Simulation summary

Calculations on the point defect Na$_\text{Ca}$ in α-PbO2-type CaCl$_{2}$ (1-in-8 replacement) with DFT (r2SCAN) yield a total spin magnetic moment of the cell of 1 μB and a maximum local spin moment of 0.128 μB.
With PBEsol+D3(BJ), we obtain for the (100) orthorhombic H$_{2}$KN surface [P2$_{1}$2$_{1}$2] (9.2 Å thick film) an ionization energy of 3.35 eV.
With hybrid DFT (HSE06), we obtain for the point defect B$_\text{Ge}$ in monoclinic CaGeTe$_{2}$ [Pm] (1-in-8 replacement) a computed largest gap near E$_{F}$ of 0.600 eV, a computed E$_{gap}$ (HOMO-LUMO) of 0.464 eV, a total spin magnetic moment of the cell of 1 μB and a maximum local spin moment of 0.396 μB.
Calculations on tetragonal CoNiPt$_{2}$ [P4/mmm] with rMS-RPBEl yield a computed E$_{gap}$ of 0.00 eV.
Calculations on the point defect Mg$_\text{Bi}$ in orthorhombic BiNi$_{2}$Sc$_{4}$Zr [Fmmm] (1-in-4 replacement) with DFT (LDA) yield a N(E) within ~0.4 eV of E$_{F}$ of 1.186 states/eV per atom.
With DFT (r2SCAN), we obtain for the (100) tetragonal Ga$_{2}$LaZr$_{2}$ surface [I4/mmm] (6.4 Å thick film) an electron work function of 3.32 eV.
With DFT (r2SCAN), we obtain for the (0001) surface of RhAl3 [P63/mmc] (15.5 Å film) a computed E$_{gap}$ of 0.00 eV.
Calculations on the (010) monoclinic As$_{3}$GeInZn surface [Cm] (6.1 Å thick film) with SOGGA yield an E$_{vac}$ − E$_{CBM}$ of 4.67 eV.